Computed values

rhombohedral Mo$_2$TiSi$_2$C$_5$ (space group #160), neutral V$_\text{Si}$ center (site 1 of 2), 40 atoms/cell | PBEsol | density of states within about 0.4 eV of the Fermi energy: 0.383 states/eV per atom